DFT results

## aqueous [VOF2(HF)(H2O)2]⁺, distorted octahedral, singlet
B3LYP-D4/C-PCM with no outer waters results
highest harmonic vibrational frequency: 3841 cm^-1

## aqueous [VOF₃(HF)(H₂O)] complex, S = 0 state in a distorted octahedral environment
B3LYP-D4/C-PCM with no outer waters results
highest harmonic vibrational frequency: 3883 cm^-1

## aqueous-phase [Ga(C₄H₅NO₄)(H₂O)₃]+, octahedral, singlet, ligand bound by 1 amine N and 2 carboxyl O; ligand, in any protonation state: L-aspartate
B3LYP-D4/C-PCM with no outer waters results
highest harmonic vibrational frequency: 3791 cm^-1

## aqueous species Ce(C₂H₆O₇P₂)(H₂O)₇²⁺, tricapped trigonal prismatic, singlet, ligand bound by 2 phosphoryl O, protonated at alcohol O and phosphoryl O ×2; ligand, in any protonation state: 1-hydroxyethane-1,1-diphosphonate
B3LYP-D4/C-PCM with no outer waters results
highest harmonic vibrational frequency: 3831 cm^-1

## aqueous [RuF₃(OH)(H₂O)₂] complex, octahedral coordination, spin triplet
B3LYP-D4/C-PCM with no outer waters results
highest harmonic vibrational frequency: 3791 cm^-1

## aqueous [Ti(C6H4O2)2(H2O)2], distorted octahedral, singlet, ligand bound by 4 phenolic O; ligand, in any protonation state: catecholate
B3LYP-D4/C-PCM with no outer waters results
highest harmonic vibrational frequency: 3814 cm^-1

## aqueous [GeF3(OH)(H2O)2], octahedral, singlet
B3LYP-D4/C-PCM with no outer waters results
highest harmonic vibrational frequency: 3802 cm^-1

## [TaOCl₂(OH)₃]2- in aqueous media, S = 0 state in a distorted octahedral environment
B3LYP-D4/C-PCM with no outer waters results
highest harmonic vibrational frequency: 3807 cm^-1

## aqueous [Ir(OH)(H2O)5]²⁺, octahedral, singlet
B3LYP-D4/C-PCM with no outer waters results
highest harmonic vibrational frequency: 3783 cm^-1

## [Cr(H₂O)₆]3+ cation in aqueous media, octahedrally coordinated, quartet spin state
B3LYP-D4/C-PCM with no outer waters results
highest harmonic vibrational frequency: 3778 cm^-1

## aqueous-phase [AuCl(OH)(H₂O)₂]+, SP-4 geometry, singlet spin state
B3LYP-D4/C-PCM with no outer waters results
highest harmonic vibrational frequency: 3743 cm^-1

## aqueous [TiF(OH)3(H2O)2], distorted octahedral, singlet
B3LYP-D4/C-PCM with no outer waters results
highest harmonic vibrational frequency: 3837 cm^-1

## singly charged CH₃N₄ cation in the aqueous phase, singlet, protonated at ring N ×2; ligand, in any protonation state: tetrazolate
B3LYP-D4/C-PCM with no outer waters results
highest harmonic vibrational frequency: 3527 cm^-1

## [Al(H₂O)₆]3+ cation in aqueous media, octahedral, spin multiplicity 1
B3LYP-D4/C-PCM with no outer waters results
highest harmonic vibrational frequency: 3799 cm^-1

## aqueous [Ge(HPO4)(OH)4]²⁻, trigonal bipyramidal, singlet, ligand bound by 1 phosphoryl O, protonated at phosphoryl O; ligand, in any protonation state: phosphate
B3LYP-D4/C-PCM with no outer waters results
highest harmonic vibrational frequency: 3804 cm^-1

## [Ge(HO₂)₃(OH)₃]2- in aqueous media, octahedral, singlet, ligand bound by 3 O, protonated at O ×3; ligand, in any protonation state: peroxide
B3LYP-D4/C-PCM with no outer waters results
highest harmonic vibrational frequency: 3804 cm^-1

## aqueous [MoO₂(C₂H₄NO₂)(OH)(H₂O)] complex, distorted octahedral, singlet, ligand bound by 1 amine N and 1 carboxyl O; ligand, in any protonation state: glycinate
B3LYP-D4/C-PCM with no outer waters results
highest harmonic vibrational frequency: 3830 cm^-1

## aqueous [TiO(H₂P₂O₇)(H₂O)₃] complex, distorted octahedral, singlet, ligand bound by 2 phosphoryl O, protonated at phosphoryl O ×2; ligand, in any protonation state: pyrophosphate
B3LYP-D4/C-PCM with no outer waters results
highest harmonic vibrational frequency: 3821 cm^-1

## [Ru(CH₄N₂S)(H₂O)₅]3+ cation in aqueous media, octahedral, doublet, ligand bound by 1 S; ligand, in any protonation state: thiourea
B3LYP-D4/C-PCM with no outer waters results
highest harmonic vibrational frequency: 3789 cm^-1

## aqueous [GeF4]²⁻, seesaw, singlet
B3LYP-D4/C-PCM with no outer waters results
highest harmonic vibrational frequency: 457 cm^-1

## aqueous species AuCl(H₂O)₃²⁺, SP-4 geometry, singlet spin state
B3LYP-D4/C-PCM with no outer waters results
highest harmonic vibrational frequency: 3712 cm^-1

## aqueous [Cu(C₆H₄N₃)(H₂O)] complex, linear, singlet, ligand bound by 1 ring N; ligand, in any protonation state: benzotriazole
B3LYP-D4/C-PCM with no outer waters results
highest harmonic vibrational frequency: 3798 cm^-1

## aqueous [CrO2F3]⁻, trigonal bipyramidal, singlet
B3LYP-D4/C-PCM with no outer waters results
highest harmonic vibrational frequency: 1051 cm^-1

## aqueous [VO₂(H₂PO₄)(H₂O)₃] complex, distorted octahedral, singlet, ligand bound by 1 phosphoryl O, protonated at phosphoryl O ×2; ligand, in any protonation state: phosphate
B3LYP-D4/C-PCM with no outer waters results
highest harmonic vibrational frequency: 3835 cm^-1